Calculated properties

PET-OMat-S (machine-learned potential) gives Lu4SiSe3 in I4/mmm a volume per atom of 22.7 Å³/atom.
EAM (force field) predicts that Co6PdNi in Pmm2 has a volume per atom of 11.6 Å³/atom.
r2SCAN meta-GGA gives AlGaNb2O8 in Cm a volume per atom of 12.1 Å³/atom.
r2SCAN meta-GGA predicts that CsAlAsH in P3m1 (biaxial ε_∥ = +2.4%, (0001) plane) has a volume per atom of 25.5 Å³/atom.
r2SCAN+D3(BJ) predicts that Zr2TiVS8 in P-3m1 (at 4 GPa) has a volume per atom of 18.8 Å³/atom.
r2SCAN meta-GGA gives niobium monotelluride in P63/mmc a volume per atom of 21.6 Å³/atom.
MACE-MPA-0 (machine-learned potential) predicts that Ni7Ag2 in P-62m has a volume per atom of 12.7 Å³/atom.
OFR2 predicts that HfCuGa in P-62m has a volume per atom of 15.5 Å³/atom.
DFT (PBEsol) gives Nb3MoCu2Al6 in P3m1 a volume per atom of 14.7 Å³/atom.
DFT (PBEsol) predicts that Cu3AsSe4 in Pmn21 has a volume per atom of 21.0 Å³/atom.
PBE0 gives sodium hydrogen selenide in P21/m a volume per atom of 19.6 Å³/atom.
HSE06 hybrid DFT predicts that BaSr2CaMg4Co4Cd8 in I4/mmm has a volume per atom of 24.4 Å³/atom.